Simulation summary

* hexagonal Sc3SnN2 (P63/mmc, #194), (10-12) facet: r2SCAN+rVV10 E_vac − E_F 3.25 eV
* orthorhombic Zr3AlO (Cmcm, #63), (0 1 0) facet: DFT (r2SCAN) E_vac − E_F 3.43 eV
* tetragonal Mg5Ag3 (I4/mcm, #140), (1 1 1) facet: DFT (r2SCAN) E_vac − E_F 3.80 eV
* AuCd-type NbPt, (1 0 0) facet: DFT (r2SCAN) E_vac − E_F 4.67 eV
* Sc3Ni2 (P-1), (100) surface, no spin: DFT (r2SCAN) E_vac − E_F 3.41 eV
* orthorhombic TlPb3Se4 (Cmmm, #65), (1 3 0) facet: r2SCAN+rVV10 E_vac − E_F 4.62 eV
* V6PdGa (Pm-3), (211) surface: DFT (r2SCAN) E_vac − E_F 4.00 eV
* Pr2Ir3Al (P63/mmc), (10-12) surface: DFT-PBEsol E_vac − E_F 3.04 eV